{"formula": "tetragonal CuIn3Pd2", "sg": "P4/mmm", "xc": "HSEsol", "density of states within about 0.4 eV of the Fermi level [states/eV per atom]": 0.235}
{"formula": "ZrIn2Ga", "sg": "P4/mmm", "case": "neutral In-on-Ga antisite, 32-atom cell", "xc": "r²SCAN+SOC", "density of states within about 0.4 eV of the Fermi level [states/eV per atom]": 0.405}
{"formula": "Nb2AlC MAX phase", "sg": "P63/mmc", "case": "Ge substituting for Nb, 1 in 16", "xc": "mBEEF", "density of states within about 0.4 eV of the Fermi level [states/eV per atom]": 0.376}
{"formula": "orthorhombic Pt5Zn6", "sg": "Immm", "xc": "GAM", "density of states within about 0.4 eV of the Fermi level [states/eV per atom]": 0.244}
{"formula": "BaRh3Ge2", "sg": "P6/mmm", "case": "Sr substituting for Ba, 1 in 6", "xc": "TPSS", "density of states within about 0.4 eV of the Fermi level [states/eV per atom]": 0.360}
{"formula": "tetragonal Al5IrNiRu3", "sg": "P4mm", "case": "Au_Ni, 1 in 4", "xc": "DFT-LDA", "density of states within about 0.4 eV of the Fermi level [states/eV per atom]": 0.470}
{"formula": "hexagonal AuBaMg", "sg": "P-6m2", "case": "La_Ba, 1 in 8", "xc": "r²SCAN+SOC", "density of states within about 0.4 eV of the Fermi level [states/eV per atom]": 0.717}
{"formula": "perovskite O3TiY", "sg": "Pnma", "case": "Eu_Y, 1 in 8", "xc": "GGA-PBEsol", "density of states within about 0.4 eV of the Fermi level [states/eV per atom]": 0.477, "spin polarisation near the Fermi level [%]": 58.43, "net spin moment of the cell [μB]": 13.71, "largest spin moment on one atom [μB]": 6.526}
{"formula": "orthorhombic Hf2MoPtSi2", "sg": "Pmc2_1", "case": "Ga_Si (site 1 of 2), 1 in 8", "xc": "r²SCAN+SOC", "density of states within about 0.4 eV of the Fermi level [states/eV per atom]": 0.591}
{"formula": "tetragonal Al2GaLa5", "sg": "I4/mcm", "case": "V_Al^0, 32-atom cell", "xc": "HSE", "density of states within about 0.4 eV of the Fermi level [states/eV per atom]": 0.852}
{"formula": "tetragonal Co2MnSi", "sg": "P4/mmm", "measured": "Co2MnSi (Heusler, Fm-3m): ordered moment = 3.57 μB (for Mn)", "xc": "r²SCAN", "density of states within about 0.4 eV of the Fermi level [states/eV per atom]": 0.316, "spin polarisation near the Fermi level [%]": 88.50, "largest spin moment on one atom [μB]": 3.163}
{"formula": "tetragonal FeGeNi6", "sg": "P4/mmm", "xc": "DFT-LDA", "density of states within about 0.4 eV of the Fermi level [states/eV per atom]": 0.796, "spin polarisation near the Fermi level [%]": -36.29, "largest spin moment on one atom [μB]": 3.046}
{"formula": "tetragonal CuS4Zr2", "sg": "I4_1/amd", "case": "V_Cu^0, 28-atom cell", "xc": "HSE", "density of states within about 0.4 eV of the Fermi level [states/eV per atom]": 0.292}
{"formula": "tetragonal P3Pd4SbSr2", "sg": "P-4m2", "case": "V_Pd^0 (site 3 of 3), 30-atom cell", "xc": "vdW-DF2", "density of states within about 0.4 eV of the Fermi level [states/eV per atom]": 0.494}
{"formula": "monoclinic Ca6Pd5", "sg": "C2/m", "xc": "r²SCAN", "density of states within about 0.4 eV of the Fermi level [states/eV per atom]": 0.361}
{"formula": "trigonal HfN6Ta3Zr2", "sg": "P3m1", "xc": "GGA-PBEsol", "density of states within about 0.4 eV of the Fermi level [states/eV per atom]": 0.301}
{"formula": "rhombohedral CuRu3Ta2Ti2", "sg": "R3m", "xc": "r²SCAN", "density of states within about 0.4 eV of the Fermi level [states/eV per atom]": 0.636}
{"formula": "orthorhombic CdPbSn2Te4", "sg": "Imma", "xc": "GGA-PBEsol", "remark": "doubtful", "density of states within about 0.4 eV of the Fermi level [states/eV per atom]": 0.200}
{"formula": "tetragonal InIr2Mg", "sg": "P4/mmm", "case": "V_In^0, 32-atom cell", "xc": "r²SCAN", "density of states within about 0.4 eV of the Fermi level [states/eV per atom]": 0.497}
{"formula": "monoclinic HfNi2Si3Ti2", "sg": "Pm", "case": "Mn_Ni (5-fold site), 1 in 8", "xc": "GGA-PBEsol", "density of states within about 0.4 eV of the Fermi level [states/eV per atom]": 0.816}
{"formula": "V12CuGe3", "sg": "Pmmm", "xc": "HISS", "density of states within about 0.4 eV of the Fermi level [states/eV per atom]": 0.756}
{"formula": "Ca2Ir2GaSi", "sg": "P4mm", "xc": "optB88-vdW", "density of states within about 0.4 eV of the Fermi level [states/eV per atom]": 0.407}
{"formula": "HfZr5Si3", "sg": "Amm2", "xc": "TM", "density of states within about 0.4 eV of the Fermi level [states/eV per atom]": 0.706, "energy of mixing from Hf2Si and Zr2Si in the P-62m structure [meV/atom]": -13.30}
{"formula": "rhombohedral MgO4Ti2", "sg": "R3m", "xc": "HSEsol", "density of states within about 0.4 eV of the Fermi level [states/eV per atom]": 0.276}